Task: estimate the HSE06+D3 result for scandium oxyiodide in C2/m.
Answer: calculated minimum direct band gap 3.354 eV

Task: estimate the HSE06 result for Sr2CuCrO3S in Pmmn (spins up-down-up-down) (remark: doubtful).
Answer: calculated E_gap 2.58 eV

Q: What does PBEsol give for Mn2IrCo2PdGa2 in P-4m2?
A: The calculated E_gap is 0.00 eV.

Q: What does PBEsol give for Bi2TeO6 in Cmce?
A: The calculated minimum direct band gap is 1.339 eV.

Task: estimate the rVV10 result for C10H10F6IN2P in C2/m (remark: doubtful).
Answer: CBM effective mass 2.61 mₑ

Task: estimate the PBEsol result for TlTaF6 (thallium tantalum fluoride) in R-3m.
Answer: E_onset (α = 10 μm⁻¹) 5.785 eV, optical reflectance for 589 nm light 6.220 %, refractive index n (λ = 589 nm) 1.665, imaginary part of the refractive index at 589 nm 0.000, refractive index n (λ = 193 nm) 2.339 and imaginary part of the refractive index at 193 nm 0.208

Q: What does PBEsol give for RbKMg2BiSb in C2?
A: The V/N is 33.3 A^3/atom.

Q: What does AM05+SOC give for NbRuCoGa in F-43m (on the lattice of NbRuCoAl)?
A: The magnetic moment is 0.25 μ_B/atom.

Q: What does vdW-DF3-opt1 give for SrCuSb in P63/mmc?
A: The density of states within about 0.2 eV of the Fermi energy is 0.159 states/eV per atom.

Task: estimate the optB88-vdW result for MgHfTiAg intermetallic in P4mm.
Answer: density of states within about 0.2 eV of the Fermi energy 0.590 states/eV per atom and mean Fermi velocity ⟨vF⟩ 3.412 10⁵ m/s

Q: What does PBEsol give for MgNi2O3 (magnesium nickel oxide) in C2/m (remark: doubtful)?
A: The CBM effective mass is 1.09 mₑ.

Q: What does PBEsol give for RuRh8 intermetallic in I4/mmm (-1% biaxial strain in the (001) plane)?
A: The V/N is 13.3 A^3/atom.

Q: What does PBEsol give for HgAsSb in P3m1 (+1% biaxial strain in the (0001) plane)?
A: The V/N is 25.1 A^3/atom.

Q: What does LDA give for LiTaO2 (lithium tantalum oxide) in R3m?
A: The compression modulus is 178 GPa.

Q: What does BEEF-vdW give for IrCu6 in R-3m?
A: The density of states within about 0.2 eV of the Fermi energy is 0.405 states/eV per atom.

Q: What does r2SCAN give for SrAl2P2 (strontium aluminum phosphide) in P6_3/mmc?
A: The E_onset (α = 10 μm⁻¹) is 2.116 eV, the optical reflectance for 589 nm light is 33.61 %, the refractive index n (λ = 589 nm) is 3.697, the imaginary part of the refractive index at 589 nm is 0.461, the refractive index n (λ = 193 nm) is 1.219 and the imaginary part of the refractive index at 193 nm is 2.486.

Task: estimate the PBEsol result for ordered LaP0.2Sb0.8 in I4/mmm (+2.4% biaxial strain in the (001) plane).
Answer: V/N 33.6 A^3/atom

Task: estimate the PBEsol result for Y3GaO6 in Cmc21 (+2% biaxial strain in the (001) plane, other dimensions held) (remark: doubtful).
Answer: hole conductivity effective mass (directional harmonic mean) 1.748 mₑ

Q: What does PBEsol+U+D3(BJ) give for Rb2Li4UO6 (rubidium lithium uranium oxide) in P-3m1?
A: The hole conductivity effective mass (directional harmonic mean) is 1.720 mₑ.

Q: What does M06-SX give for CSe2 in P42/mnm?
A: The calculated E_gap is 3.32 eV.

Task: estimate the LC-ωPBE result for Cs2PtBi2 intermetallic in Cmcm.
Answer: calculated E_gap 4.95 eV

Task: estimate the PET-OMat-S (machine-learned potential) result for Pt2NiAl3 in P4/mmm.
Answer: E_form -0.84 eV atom⁻¹

Task: estimate the HSEsol result for Cr6InP (chromium indium phosphide) in Pm-3.
Answer: Poisson's ratio νH in the Hill approximation 0.280, polycrystalline longitudinal elastic wave velocity vl 6.560 km s⁻¹, isotropic aggregate VS 3.626 km s⁻¹ and Debye temperature (elastic) 526.5 K

Q: What does PBEsol give for half-Heusler ScNiSb in F-43m?
A: The V/N is 18.2 A^3/atom.